rev-vdW-DF2 run on MoCl4 adsorbed on Mo(321) with an Cl precoverage of 7.2 nm⁻², 1.11 nm² cell (remark: this method missed its lab check on clean surfaces; the layer rearranges into a higher form than its reference, and a lower one may exist; an adsorbed state may be short-lived; it may split as it lands) finished: energy of adsorption (negative = exothermic) = -3.32 eV, adsorption energy relative to that on the clean surface (positive = destabilized) = 2.65 eV
r²SCAN+rVV10//rev-vdW-DF2 run on SiH3CH3 adsorbed on Ni/Si-terminated NiSi(111) precovered with 1.9 dmap per nm², 1.54 nm² cell, dmap: 1-dimethylamino-2-propoxide (remark: the same calculation in rev-vdW-DF2 missed its lab check on clean surfaces; an adsorbed state may be short-lived; the layer has a lower arrangement that the search missed) finished: energy of adsorption (negative = exothermic) = -0.27 eV
RPBE//rev-vdW-DF2 run on CH3OH on MeCp-covered Ir(111) (MeCp coverage 1.9 nm⁻²), 1.61 nm² cell (remark: the same calculation in rev-vdW-DF2 missed its lab check on clean surfaces) finished: energy of adsorption (negative = exothermic) = -0.02 eV